DFT results

r2SCAN+rVV10 gives the Mn(Zn) defect in zinc-blende ZnO (1 in 27) a substitution energy of -0.42 eV.
DFT-HSE06 predicts that the As(Se) defect in NiAg2Ba2O2Se2 (space group I4/mmm) (1 in 8) (remark: doubtful: it includes the strain energy of another functional's geometry) has a substitution energy of 2.02 eV.
DFT-PBEsol gives the Br(Cl) defect (6-fold site) in LiCsCl2 (space group P4/nmm) (1 in 16) a substitution energy of 0.35 eV.
DFT-PBEsol gives the Lu(Y) defect in Cu2YO4 (space group I41/a) (1 in 4) a substitution energy of 0.23 eV.
TM predicts that the Cd(Zn) defect in Zn2Mg3 (space group C2/m) (1 in 12) (remark: doubtful: it includes the strain energy of another functional's geometry) has a substitution energy of 0.11 eV.
DFT-PBEsol predicts that the Ru(Ti) defect in tetragonal lead(II) titanate (1 in 8) has a substitution energy of 7.12 eV.
WC predicts that Al substituting for Si in SrCu3Si2 (space group P63/mmc) (1 in 12) (remark: doubtful: it includes the strain energy of another functional's geometry) has a substitution energy of 0.15 eV.
DFT-HSE06 gives the Ge(In) defect in InAuMg2 (space group P4/mmm) (1 in 8) (remark: doubtful: it includes the strain energy of another functional's geometry) a substitution energy of 0.31 eV.
MS-B86bl gives the Cd(In) defect in InAg3 (space group C2/m) (1 in 8) (remark: doubtful: it includes the strain energy of another functional's geometry) a substitution energy of 0.02 eV.
WC predicts that the Sn(As) defect (12-fold site) in Mg5Ca2As3N2 (space group I4/mmm) (1 in 12) (remark: doubtful: it includes the strain energy of another functional's geometry) has a substitution energy of 1.39 eV.
DFT-PBEsol gives the S(As) defect (site 2 of 4) in In3B2As4Sb (space group P1) (1 in 16) a substitution energy of -0.50 eV.
DFT-PBEsol gives Pb substituting for Ti in Ti2GaC MAX phase (space group P63/mmc) (1 in 16) a substitution energy of 4.90 eV.